Calculated properties

DFT-r2SCAN gives AgCu2PS4 (I-4) a magnetic moment per atom of 0.00 μ_B/atom.

r2SCANh gives ZrSnB2O6 (R-3) a magnetic moment per atom of 0.00 μ_B/atom.

r2SCAN+rVV10 predicts that CaSc2O4 (Pnma) has a magnetic moment per atom of 0.00 μ_B/atom.

DFT-r2SCAN gives Nb3Te2 (I4/mmm) a magnetic moment per atom of 0.00 μ_B/atom.

DFT-HSE06 predicts that ordered Ta0.5Nb0.5WS4 (Pmm2) has a magnetic moment per atom of 0.01 μ_B/atom.

DFT-HSE06 gives zinc-blende ZnS a magnetic moment per atom of 0.00 μ_B/atom.

DFT-r2SCAN gives Ta8BaO14 (Pbam) a magnetic moment per atom of 0.00 μ_B/atom.

r2SCAN+rVV10 predicts that Ge8Te7S (R3m) has a magnetic moment per atom of 0.00 μ_B/atom.

DFT-PBEsol predicts that BiPd (P21/c) has a magnetic moment per atom of 0.00 μ_B/atom.

r2SCAN+rVV10 predicts that HgAg2SiSe2S2 (Pmn21) has a magnetic moment per atom of 0.00 μ_B/atom.

r2SCAN+rVV10 gives Y3PrS6 (P21/m) (remark: 4f moments left out) a magnetic moment per atom of 0.00 μ_B/atom.

DFT-r2SCAN predicts that Cr2Ca5N7 (P-1) has a magnetic moment per atom of 0.00 μ_B/atom.